Q: What does DFT (r2SCAN) give for the (001) surface plane of mercury selenide HgSe in Pmmn, No. 59 (19.2 Å film)?
A: The work function Φ is 4.78 eV.

Q: What does r2SCAN+D3(BJ)-ATM give for Sc₄PdZnGa₂ in R3̄m?
A: The E$_{form}$ is -0.71 eV/atom.

Q: What does DFT (r2SCAN) give for AgCuTeO in P4/nmm, No. 129?
A: The lattice parameter a is 3.788 Å, the c-axis lattice parameter is 10.78 Å, the ρ is 6.764 g/cm^3, the mean NN distance is 2.421 Å and the shortest interatomic distance d$_{min}$ is 1.938 Å.

Q: What does r2SCAN+D3(BJ) give for the Hf$_{\mathrm{Zr}}$ defect in ZrSe$_2$Br$_2$ in C2/m, No. 12 (1 in 10)?
A: The calculated width of the largest electronic gap close to E$_F$ is 1.377 eV and the calculated gap between the highest occupied and lowest unoccupied levels is 1.377 eV.

Q: What does HSE06+D3 give for Sn2SiGeS4Se4 in P1 (remark: doubtful)?
A: The m$_h$* (harmonic average over directions) is 0.538 m₀.

Task: estimate the DFT (PBEsol) result for the (100) surface plane of magnesium cobalt germanide MgCoGe in P4/nmm, No. 129 (9.6 Å film).
Answer: work function Φ 4.32 eV

Q: What does hybrid DFT (HSE06) give for the (100) surface plane of Cs$_2$GeCl$_5$Br in I4mm, No. 107 (11.0 Å film)?
A: The calculated minimum direct band gap is 3.324 eV.

Q: What does DFT (r2SCAN) give for the Sc$_{\mathrm{Co}}^{0}$ defect in Sc$_4$RuCo intermetallic in I422, No. 97 (24-atom cell)?
A: The avg. 1NN radial relaxation around the defect (+ outward, − inward) is 0.155 Å and the displacement d$_{max}$ of the most displaced host atom is 0.222 Å.

Task: estimate the HSE03 result for Ta$_8$Pd intermetallic in I4/mmm, No. 139.
Answer: V/N 17.7 A^3/atom

Q: What does r2SCAN+SOC give for the tantalum gallium carbide Ta$_4$GaC$_3$ in P6$_3$/mmc, No. 194?
A: The DOS within ~0.4 eV of E$_F$ is 0.289 states/eV per atom.

Task: estimate the MS2 result for HfCo2Ni2Ga3 in P-4m2.
Answer: DOS within ~0.4 eV of E$_F$ 0.674 states/eV per atom

Task: estimate the DFT (PBEsol) result for a (110)-oriented film of HfAu$_2$Zn intermetallic (about 9 Å thick, with Mn for the outermost Hf).
Answer: work function Φ 4.56 eV